α-quartz germanium oxide (P3121), defect pair of fluorine substituting for oxygen and fluorine substituting for oxygen, charge -1, spin 1/2, about C1 symmetry, nucleus: Ge with 3 O at 1.81 to 1.82 Å and 1 Ge at 2.67 Å, 2.67 Å from the atom with the most spin / DD-PBE0 on HSE06 geometries (remark: this charge is never the stable one; the isotropic part lacks core polarization) / isotropic component of the germanium-73 hyperfine tensor: -655 MHz / ⁷³Ge axial hyperfine parameter b (defined by A∥ = a + 2b): -9.40 MHz
A-type lanthanum(III) oxide, defect pair of germanium substituting for lanthanum and germanium substituting for lanthanum, charge -1, spin 1/2, about C1 symmetry, nucleus: Ge with 3 O at 1.93 to 1.97 Å, part of the defect, 4.18 Å from the atom with the most spin / HSE06 hybrid DFT (remark: this charge is never the stable one; the isotropic part lacks core polarization) / isotropic component of the germanium-73 hyperfine tensor: -0.25 MHz / ⁷³Ge axial hyperfine parameter b (defined by A∥ = a + 2b): -0.04 MHz
monoclinic ZrO2 (P21/c), Al on Zr's site next to Ge on Zr's site, charge 0, spin 1/2, about C1 symmetry, nucleus: Ge with 4 O at 1.80 to 1.83 Å, part of the defect, 2.7 Å from the atom with the most spin / HSE06 hybrid DFT (remark: a lower, rearranged state exists; the isotropic part lacks core polarization) / isotropic component of the germanium-73 hyperfine tensor: 3.58 MHz / ⁷³Ge axial hyperfine parameter b (defined by A∥ = a + 2b): 0.16 MHz
germanium, gallium-vacancy complex, at the measured lattice, charge 0, spin 1/2, about Cs symmetry, nucleus: Ge with 4 Ge at 2.45 to 2.48 Å, 2.48 Å from the atom with the most spin, mean of 2 alike / HSE06 hybrid DFT (remark: sensitive to the k-mesh; rough, as it's sensitive to the k-mesh; the isotropic part lacks core polarization) / isotropic component of the germanium-73 hyperfine tensor: -8.54 MHz / ⁷³Ge axial hyperfine parameter b (defined by A∥ = a + 2b): -2.46 MHz